First-principles data

## underdense amorphous InGaZnO₄ of density 5.53 g/cm³, O atom (bonded to 3 Ga; 2.58 Å from the defect) at an O vacancy (charge +2; the missing O was bonded to 1 Ga and 3 Zn; nearest metals Ga at 2.3 Å, Zn at 2.6 Å, Zn at 3.1 Å, Zn at 3.5 Å and Ga at 3.6 Å)
r2SCAN results
remark: such values missed their lab check; a learned potential made the glass
electric quadrupole coupling constant C_Q of the O-17 nucleus: 5.31 MHz
electric-field-gradient (EFG) asymmetry η: 0.41